cubic RaSrHfSnO₆ (#216), Bi_Hf defect, 1 in 4 | revTPSS | net magnetic moment of the simulation cell (spin only) 0.926 μ_B | largest atomic spin magnetic moment 0.200 μ_B
Ta₂S, vanadium incorporated on the Ta sublattice (13-fold site) in a sheet, 25% V | LDA (remark: doubtful) | net magnetic moment of the simulation cell (spin only) 0.103 μ_B | largest atomic spin magnetic moment 0.083 μ_B
orthorhombic BaSrFeO₄ (#63), neutral Fᵢ defect, 28-atom cell | HSE06 | net magnetic moment of the simulation cell (spin only) 17 μ_B | largest atomic spin magnetic moment 3.956 μ_B
layered hexagonal MgMoN₂, Ag_Mo defect, 1 in 8 | optPBE-vdW (remark: doubtful: the moment doesn't fit the electron count, so bands are partly filled on this k-mesh) | net magnetic moment of the simulation cell (spin only) 2.077 μ_B | largest atomic spin magnetic moment 0.280 μ_B
rock-salt burnt lime (#225), Re_Ca defect, 1 in 16 | rev-vdW-DF2 | net magnetic moment of the simulation cell (spin only) 1 μ_B | largest atomic spin magnetic moment 0.835 μ_B
monoclinic Na₂InRhO₄ (#10), Cd_In defect, 1 in 4 | PBEsol (remark: doubtful: the moment doesn't fit the electron count, so bands are partly filled on this k-mesh) | net magnetic moment of the simulation cell (spin only) 0.838 μ_B | largest atomic spin magnetic moment 0.130 μ_B
monoclinic calcium monoaluminate (#11), Zr_Al defect (site 2 of 2), 1 in 8 | vdW-DF2 | net magnetic moment of the simulation cell (spin only) 1.001 μ_B
MgVO3 (Cmcm), Ru substituting for V, 1 in 6 | r2SCAN | net magnetic moment of the simulation cell (spin only) 7 μ_B | largest atomic spin magnetic moment 1.067 μ_B
rhombohedral zinc metasilicate (#160), Ga_Zn defect, 1 in 7 | LMBJ | net magnetic moment of the simulation cell (spin only) 1 μ_B | largest atomic spin magnetic moment 0.043 μ_B
rhombohedral Ag₃CuF₈ (#166), Au_Cu defect, 1 in 4 | PBEsol (remark: doubtful) | net magnetic moment of the simulation cell (spin only) 0.402 μ_B | largest atomic spin magnetic moment 0.705 μ_B
trigonal In₆Se₅S (#156), Cl_S defect, 1 in 4 | MS1 (remark: doubtful: the moment doesn't fit the electron count, so bands are partly filled on this k-mesh) | net magnetic moment of the simulation cell (spin only) 0.554 μ_B | largest atomic spin magnetic moment 0.049 μ_B
orthorhombic iron disilicide, vanadium incorporated on the Fe sublattice (site 2 of 2), 1 in 16 | PBEsol (remark: doubtful: the moment doesn't fit the electron count, so bands are partly filled on this k-mesh) | net magnetic moment of the simulation cell (spin only) 0.769 μ_B | largest atomic spin magnetic moment 0.136 μ_B
Ga6Al15Si2P19 (P1), far pair | HSE06 (remark: doubtful) | net magnetic moment of the simulation cell (spin only) 0.500 μ_B | largest atomic spin magnetic moment 0.089 μ_B
orthorhombic BaSn₂O₃ (#52), neutral V_Sn defect, 24-atom cell | LDA (remark: doubtful) | net magnetic moment of the simulation cell (spin only) 0.321 μ_B | largest atomic spin magnetic moment 0.068 μ_B
monoclinic W₃MoS₇Se (#6), neutral Wᵢ defect, 24-atom cell | rVV10 (remark: doubtful) | net magnetic moment of the simulation cell (spin only) 0.308 μ_B | largest atomic spin magnetic moment 0.079 μ_B
hexagonal caesium nickel bromide (#194), neutral V_Br defect, 30-atom cell | GAM | net magnetic moment of the simulation cell (spin only) 11 μ_B | largest atomic spin magnetic moment 1.326 μ_B